First-principles data

PBEsol on r2SCAN+rVV10 geometries gives an MFM capacitor at V = 0 (film: Pca21 Hf0.5Zr0.5O2 (001), both electrodes: W (110)) (8 cation planes thick, ordered alloy, bcc W strained to fit the film, abrupt single-domain model, polarization counted from cubic fluorite, with 1 O removed for each outermost cation at its top interface, at the bottom electrode) (remark: the same calculation in r2SCAN+rVV10 missed its lab check; includes any change in the interface's bonding) a ΔΦ_B for electrons (P away from electrode − P toward electrode) of -0.49 eV. TASK on r2SCAN+rVV10 geometries predicts that an MFM capacitor at V = 0 (film: Pca21 Hf0.5Zr0.5O2 (001), both electrodes: Mo (110)) (8 cation planes thick, ordered alloy, bcc Mo strained to fit the film, abrupt single-domain model, polarization counted from cubic fluorite, with 1/2 O removed and 1/2 N added for each outermost cation at its top interface, at the top electrode) (remark: the same calculation in r2SCAN+rVV10 missed its lab check; includes any change in the interface's bonding) has a ΔΦ_B for electrons (P away from electrode − P toward electrode) of 0.17 eV. r2SCAN+rVV10 predicts that an MFM capacitor at V = 0 (film: Pca21 Hf0.5Zr0.5O2 (111), both electrodes: Ru (0001)) (6 cation planes thick, ordered alloy, hcp Ru strained to fit the film, abrupt single-domain model, polarization counted from cubic fluorite, with Al in place of all the outermost cations and 1/2 O removed for each outermost cation at its top interface, at the bottom electrode) (remark: this method missed its lab check; includes any change in the interface's bonding) has a ΔΦ_B for electrons (P away from electrode − P toward electrode) of -0.19 eV, a change in electron barrier height on polarisation reversal (away from the electrode minus towards it, rescaled to a thick film) of -0.19 eV and an effective screening length of the metal–ferroelectric interface of -0.026 Å.